Computed values

Boltzmann equation in r²SCAN, with Cu's mass set to 107.9 predicts that ordered CuGa0.5Al0.5Te2 in I-4 (temperature: 300, mass of: Cu, mass: 107.9) has a four-phonon contribution to the total scattering rate of heat-carrying phonons at 300 K with one element's mass modified (BTE, r2SCAN) of 12.1 %, a mean free path Λ50 at which the normalized cumulative κ_lat reaches 0.5 (r²SCAN BTE, one element's mass modified, T = 300 K) of 250.7 nm, a κph,a (300 K, r2SCAN BTE, modified mass for one atomic species) of 6.25 W/m-K, a b-axis lattice thermal conductivity at 300 K (BTE, r2SCAN) with the atomic mass of one element changed of 6.25 W/m-K and a κL along c at 300 K (r2SCAN BTE, mass of one atomic species changed) of 6.44 W/m-K.

Boltzmann equation in r²SCAN, with Sb's mass set to 209 gives ordered GaSb0.125As0.875 in F-43m (temperature: 300, mass of: Sb, mass: 209.0) a four-phonon contribution to the total scattering rate of heat-carrying phonons at 300 K with one element's mass modified (BTE, r2SCAN) of 8.5 %, a mean free path Λ50 at which the normalized cumulative κ_lat reaches 0.5 (r²SCAN BTE, one element's mass modified, T = 300 K) of 153.7 nm, a κph,a (300 K, r2SCAN BTE, modified mass for one atomic species) of 21.77 W/m-K, a b-axis lattice thermal conductivity at 300 K (BTE, r2SCAN) with the atomic mass of one element changed of 21.77 W/m-K and a κL along c at 300 K (r2SCAN BTE, mass of one atomic species changed) of 21.77 W/m-K.

Boltzmann equation in r²SCAN, with Cd's mass set to 24.3 gives ordered Cd0.125Zn0.875O in P3m1 (temperature: 300, mass of: Cd, mass: 24.3) a four-phonon contribution to the total scattering rate of heat-carrying phonons at 300 K with one element's mass modified (BTE, r2SCAN) of 11.5 %, a mean free path Λ50 at which the normalized cumulative κ_lat reaches 0.5 (r²SCAN BTE, one element's mass modified, T = 300 K) of 87.8 nm, a κph,a (300 K, r2SCAN BTE, modified mass for one atomic species) of 19.55 W/m-K, a b-axis lattice thermal conductivity at 300 K (BTE, r2SCAN) with the atomic mass of one element changed of 19.55 W/m-K and a κL along c at 300 K (r2SCAN BTE, mass of one atomic species changed) of 22.36 W/m-K.